DFT results

r2SCAN+U+rVV10 run on chromium trioxide (P-1, triclinic) finished: calculated density = 3.38 g/cm^3, E_compound − E_competing phases = 175 meV atom⁻¹ [experiment: CrO3 (Ama2): density 2.8 g/cm³]
r2SCAN+U run on Ag3Cr2F12 (P-3) finished: maximum local magnetic moment = 2.42 Bohr magnetons, saturation magnetisation μ_0M_s = 0.30 T
r²SCAN run on KMn2O4 (P21/m, monoclinic) finished: calculated density = 3.77 g/cm^3, E_compound − E_competing phases = -33 meV atom⁻¹, cohesion energy = 4.76 eV atom⁻¹
r2SCAN+rVV10 run on (Se6S2)(SeCl2)2 (P1, triclinic) finished: calculated density = 3.60 g/cm^3, E_compound − E_competing phases = 68 meV atom⁻¹, cohesion energy = 2.48 eV atom⁻¹
HSE run on Sr2Ge3O8 (P-1) finished: ΔHf = -2.2 eV atom⁻¹
r2SCAN+D4 run on WO2(TeO3) (C2) finished: exfoliation energy normalised by in-plane area = 24.5 meV Å⁻²
GGA-PBE run on Gd2Mg15 (R-3m, rhombohedral) finished: calculated density = 2.74 g/cm^3, E_compound − E_competing phases = 33 meV atom⁻¹, cohesion energy = 1.77 eV atom⁻¹, density of states at the Fermi level = 0.60 per eV per atom
HSE run on bismuth monobromide (C2/m, monoclinic) finished: calculated electronic band gap = 1.4 eV
r2SCAN+U run on Li4FeF7 (F-43m) finished: total magnetic moment per atom = 0.0 Bohr magnetons per atom
HSE run on Ba2TeO3 (Imm2, orthorhombic) finished: calculated electronic band gap = 1.1 eV
r2SCAN+rVV10 run on PbF4 (I41/amd), gap: HSE06, wavelength: 589, thickness: 500 finished: calculated Kane energy EP of the lowest direct interband transition = 1.02 eV
HSE run on alpha-Zr2N2S finished: ΔHf = -1.9 eV atom⁻¹